First-principles data

At the hybrid DFT (HSE06) level, a Ga vacancy with added 2 H near the interface of amorphous SiO2 on amorphous InGaZnO4 (model 2) (within non-crystalline InGaZnO4, 2.4 Å from interface no. 1) (remark: one site in one model; the defect moves or rebonds away from this site; includes a wider rearrangement of the stack; not checked against measurements) shows a binding energy (positive if bound) relative to 2 separate atoms of interstitial H 5.0 Å into the amorphous InGaZnO4, Fermi level at the CBM of amorphous InGaZnO4 of 2.49 eV.